## FrTlMnF5 (space group Pmmm)
DFT-PBEsol results
magnetic moment per atom: 0.00 μB/atom

## F$_{5}$Fr$_{2}$Ni (space group P4/mmm), in the Fr$_{2}$PdF$_{5}$ lattice
DFT-r2SCAN results
magnetic moment per atom: 0.12 μB/atom

## FePd$_{7}$ (space group Fm-3m), ε$_{biax}$ = +0.75% in the (110) plane
DFT-r2SCAN results
magnetic moment per atom: 0.75 μB/atom

## FeIr$_{2}$Zn (space group P4/mmm), ε$_{biax}$ = +1% in the (001) plane
r2SCAN+SOC results
magnetic moment per atom: 0.00 μB/atom